{"compound": "K2NaBP2", "space_group": "C2/m, monoclinic", "system": "absolute temperature 300 K", "method": "r2SCAN+rVV10", "lattice thermal conductivity (b) [W/(m K)]": 1.4}
{"compound": "Y2Cu2O2SeS", "space_group": "P4mm, tetragonal", "method": "r2SCAN with spin–orbit coupling", "undoped conductivity over relaxation time (a, 900 K) [×10¹⁸ per Ω m s]": 9.8e-05, "undoped conductivity over relaxation time (c, 900 K) [×10¹⁸ per Ω m s]": 3.7e-05}
{"compound": "Al2Ge2O7", "space_group": "C2/c", "system": "interstitial O", "method": "r2SCAN with HSE06 band edges", "transition level above valence band (+2/+1) [eV]": 0.65, "transition level below conduction band (+2/+1) [eV]": 4.97}
{"compound": "WCo3", "space_group": "P-6m2, hexagonal", "method": "r2SCAN with spin–orbit coupling", "magnetic anisotropy constant [MJ/m³]": -8.50, "magnetic anisotropy energy [meV per magnetic atom]": -0.87}
{"compound": "In4Sb2S9", "space_group": "P-3c1, trigonal", "system": "p-type conduction", "method": "r2SCAN with spin–orbit coupling", "remark": "The undoped crystal's own electrons and holes change the coefficient by 10 μV/K or more up to 10¹⁸ per cm³ at 900 K, and the second set's often at heavier doping and lower temperature too. Those values hang on the gap, and on giving electrons and holes the same relaxation time. r2SCAN usually makes a gap too narrow. HSE06 gives these bands a gap of 1.43 eV", "Seebeck coefficient at 600 K (doping 1e+18 per cm³) [μV/K]": 707, "Seebeck coefficient at 600 K (doping 1e+19 per cm³) [μV/K]": 509, "Seebeck coefficient at 600 K (doping 1e+20 per cm³) [μV/K]": 310, "Seebeck coefficient at 600 K (doping 1e+21 per cm³) [μV/K]": 103}
{"compound": "brannerite-type MgV2O6", "space_group": "C2/m", "expt.": "formation enthalpy -526.19 kcal/mol (298 K)", "method": "r2SCAN0", "formation energy [eV per atom]": -2.66}
{"compound": "barium tetragermanate (BaGe4O9)", "space_group": "P321, trigonal", "system": "substitutional C on the O site (CO), Wyckoff site 6g, x = 0.25, y = 0.51, z = 0.33", "method": "r2SCAN with HSE06 band edges", "remark": "further charges may be stable; The perfect crystal gains by a distortion that a defect or a carrier set off in another calculation, so it is probably unstable at 0 K, and these numbers are for the undistorted form", "transition level below conduction band (-1/-2) [eV]": 0.30}
{"compound": "C24H14N2", "space_group": "P21, monoclinic", "method": "r2SCAN+rVV10", "mean Bader charge (H) [e]": 0.06}
{"compound": "indium oxide (100)/praseodymium nitride (100) interface", "method": "r2SCAN+rVV10", "work of separation [J/m²]": 1.74, "interface dipole [eV]": 1.76}
{"compound": "Sr4CaAu2O8", "space_group": "I4/mmm, tetragonal", "method": "r²SCAN", "field gradient Vzz (Au) [×10²¹ V/m²]": 18.5, "field gradient's asymmetry (Au)": 0.00, "quadrupole coupling size (Au) [MHz]": 244, "highest NQR line (Au) [MHz]": 122}
{"compound": "V4Ni5", "space_group": "I4/mmm", "method": "r²SCAN", "mean spins with what they induce (V) [μB]": 1.02}
{"compound": "Ti8MnPd3", "space_group": "P4/mmm, tetragonal", "method": "r2SCAN with spin–orbit coupling", "orbital moments (spins along c, Mn) [μB]": 0.013, "orbital moments (spins along a, Mn) [μB]": 0.011}
{"compound": "Sr6SeS5", "space_group": "C2/m, monoclinic", "system": "Se interstitial (Se_i)", "method": "r2SCAN+rVV10 with HSE06 band edges", "unpaired electrons (charge +2)": 0.00, "unpaired electrons (charge +1)": 1, "unpaired electrons (charge 0)": 0.00, "unpaired electrons (charge -2)": 0.00}
{"compound": "molybdenum trioxide (MoO3)", "space_group": "Pna21, orthorhombic", "system": "substitutional Nb on the Mo site (NbMo), growth conditions most conducive to defect formation", "method": "r2SCAN with HSE06 band edges", "formation energy with Fermi level at valence band top (charge +3) [eV]": -2.05, "formation energy with Fermi level at valence band top (charge +2) [eV]": -1.15, "formation energy with Fermi level at valence band top (charge 0) [eV]": 2.18, "formation energy with Fermi level at valence band top (charge -1) [eV]": 2.97}
{"compound": "Ni5Pd2Pt5", "space_group": "C2/m, monoclinic", "method": "r2SCAN with spin–orbit coupling", "orbital moments (spins along [0.70 0 1], Pd) [μB]": 0.011, "orbital moments (spins along [−0.85 0 1], Pd) [μB]": 0.013}
{"compound": "CH5SeSBr3", "space_group": "P1, triclinic", "method": "r2SCAN+rVV10 shifted to the HSE06 gap", "direct absorption at 589 nm [per μm]": 8.8}
{"compound": "Sr3EuIrO6", "space_group": "R-3c, rhombohedral", "method": "r2SCAN shifted to the HSE06 gap", "direct absorption at 589 nm [per μm]": 3.2}
{"compound": "filled skutterudite CeFe4P12", "space_group": "Im-3, cubic", "system": "absolute temperature 600 K", "method": "r²SCAN", "frequency below which heat is carried (50%) [cm-1]": 151, "frequency below which heat is carried (90%) [cm-1]": 269}
{"compound": "ferroelectric lithium niobate", "system": "Nb interstitial (Nb_i)", "method": "r2SCAN with HSE06 band edges", "transition level above valence band (+3/+1) [eV]": 4.33, "transition level below conduction band (+3/+1) [eV]": 0.71, "transition level above valence band (+1/-1) [eV]": 4.35, "transition level below conduction band (+1/-1) [eV]": 0.69}
{"compound": "Ba12Pt5Au", "space_group": "C2/m, monoclinic", "system": "197Au Mössbauer spectroscopy", "method": "r2SCAN+rVV10", "quadrupole splitting (Au) [mm/s]": -0.02}
{"compound": "Sc4Pt2CuAu", "space_group": "R-3m, rhombohedral", "method": "r²SCAN", "quadrupole coupling size (Au) [MHz]": 20.5, "highest NQR line (Au) [MHz]": 10.2}
{"compound": "Zr2IrPt5", "space_group": "Pbam, orthorhombic", "method": "r²SCAN", "quadrupole coupling size (Ir) [MHz]": 107, "highest NQR line (Ir) [MHz]": 54.6}
{"compound": "Al0.7Si0.3O1.2N0.3/gallium nitride interface", "method": "r²SCAN", "remark": "a learned potential made the glass", "insulator density [g/cm³]": 2.695, "insulator's optical permittivity": 2.731}
{"compound": "Bi4SnTe7", "space_group": "P-3m1, trigonal", "method": "HSE06 with spin–orbit coupling", "undoped Seebeck coefficient (600 K) [μV/K]": 15, "undoped Seebeck coefficient (900 K) [μV/K]": -20}
{"compound": "silicon-I", "system": "Mg at a substitutional site (MgSi)", "method": "HSE06", "zero phonon line (hole capture at charge -1) [eV]": 0.60, "relaxation energy (hole capture at charge -1) [eV]": 0.10, "mean phonon energy (hole capture at charge -1) [meV]": 42, "emission peak if radiative (hole capture at charge -1) [eV]": 0.49, "emission width at 300 K (hole capture at charge -1) [eV]": 0.19}
{"compound": "Nb3Cr2Ru", "space_group": "P4/mmm", "method": "r2SCAN with spin–orbit coupling", "magnetic anisotropy constant [MJ/m³]": 0.092, "magnetic anisotropy energy [meV per magnetic atom]": 0.026}
{"compound": "La6Ir2SeS3", "space_group": "C2/m, monoclinic", "method": "r2SCAN+rVV10", "field gradient Vzz (Ir) [×10²¹ V/m²]": -14.8, "field gradient's asymmetry (Ir)": 0.57, "quadrupole coupling size (Ir) [MHz]": 292, "highest NQR line (Ir) [MHz]": 154}
{"compound": "URuSi", "space_group": "Pnma", "system": "99Ru Mössbauer spectrum", "method": "r²SCAN", "isomer shift against Ru metal (Ru) [mm/s]": -0.16, "quadrupole coupling (Ru) [mm/s]": 0.24}
{"compound": "Na3AuH4", "space_group": "Pmn21, orthorhombic", "system": "197Au Mössbauer spectroscopy", "method": "r²SCAN", "quadrupole splitting (Au) [mm/s]": -1.05, "field gradient Vzz (Au) [×10²¹ V/m²]": -8.79, "field gradient's asymmetry (Au)": 0.89}
{"compound": "ScMgRh4Al2", "space_group": "P4/mmm, tetragonal", "method": "r²SCAN", "lowest plasmon [eV]": 17.22, "width of hyperbolic range [eV]": 0.00}
{"compound": "ruthenium monosilicide (110) with a gold(001) overlayer", "method": "r2SCAN+rVV10", "contact angle [degrees]": 0}
{"compound": "CuCoO3", "space_group": "R-3, rhombohedral", "method": "r²SCAN", "Curie Weiss temperature [K]": 27, "fastest magnon speed [km/s]": 25, "slowest magnon speed [km/s]": 8.5}